DFT results

Crystal & Space group & Functional & ∂Eg/∂p [meV/GPa] & Calculated band-gap deformation potential dE_g/d ln V [eV] & Calculated logarithmic volume derivative of the minimum direct bandgap [eV] & Hydrostatic bulk modulus [GPa] \\
\hline
F13 Hf2 Na5 & C2/m & r²SCAN & 68.6 & -3.57 & -3.61 & 52.0 \\
B2 Ca1 Mg1 O5 & P2₁/c & r²SCAN & 70.4 & -7.46 & -7.46 & 106 \\